Within RPBE, grain boundary diffusion of Al along the Σ5 (310)[001] symmetric tilt grain boundary in fcc Rh (remark: the same calculation in r2SCAN missed its lab check; may depend on the cell's width) is found to have an E_m(Al_i) along [001], interstitial or interstitialcy of 1.44 eV.